{"compound": "Ag5In4(010) slab", "space_group": "#2", "system": "9.1 Å film", "method": "optPBE-vdW", "vacuum work function [eV]": 4.3}
{"compound": "MgRhSb(110) slab", "space_group": "#216", "system": "13.1 Å film", "method": "r2SCAN+SOC", "vacuum work function [eV]": 4.2}
{"compound": "SrLa5Au6(010) slab", "space_group": "#65", "system": "7.9 Å film", "method": "DFT-PBEsol", "vacuum work function [eV]": 3.0}
{"compound": "Ta7Mo(11-20) slab", "space_group": "#166", "system": "4.6 Å film", "method": "DFT-r2SCAN", "vacuum work function [eV]": 4.6}
{"compound": "Ta2WMo2(010) slab", "space_group": "#42", "system": "6.8 Å film", "method": "DFT-r2SCAN", "vacuum work function [eV]": 4.8}
{"compound": "Sr2Ir2CuSi3", "space_group": "Amm2", "system": "(010) surface, 4.2 Å film", "method": "DFT-r2SCAN", "vacuum work function [eV]": 3.1}
{"compound": "CaPdCuZn(11-20) slab", "space_group": "#160", "system": "4.3 Å film", "method": "DFT-HSE06", "remark": "doubtful", "vacuum work function [eV]": 3.8}
{"compound": "Au4In3Sb3(11-20) slab", "space_group": "#156", "system": "4.6 Å film", "method": "DFT-HSE06", "vacuum work function [eV]": 4.3}
{"compound": "Hf3Ru2Ir", "space_group": "P4/mmm", "system": "(110) surface, 9.2 Å film", "method": "HSEsol", "remark": "doubtful", "vacuum work function [eV]": 4.5}
{"compound": "TaAu5", "space_group": "Amm2", "system": "(010) surface, 8.4 Å film", "method": "HSEsol", "remark": "doubtful: the cells may differ in a second way, such as a distortion that only some of them made, so their differences needn't come from the stated change", "vacuum work function [eV]": 4.9}
{"compound": "Ag3Zn3Al(0001) slab", "space_group": "#176", "system": "4.4 Å film", "method": "DFT-PBEsol", "vacuum work function [eV]": 4.4}
{"compound": "Ti3Ru2Pt(101) slab", "space_group": "#123", "system": "5.9 Å film", "method": "r2SCAN+rVV10+SOC", "vacuum work function [eV]": 3.9}
{"compound": "MgRhSi2(010) slab", "space_group": "#63", "system": "4.5 Å film", "method": "DFT-r2SCAN", "vacuum work function [eV]": 4.3}
{"compound": "BaMg2Ga6(100) slab", "space_group": "#71", "system": "8.6 Å film", "method": "TM", "vacuum work function [eV]": 3.7}
{"compound": "TiNiAg(110) slab", "space_group": "#107", "system": "11.2 Å film", "method": "DFT-r2SCAN", "vacuum work function [eV]": 4.5}
{"compound": "Ta2IrAl3(10-10) slab", "space_group": "#194", "system": "8.9 Å film", "method": "DFT-PBEsol", "vacuum work function [eV]": 4.0}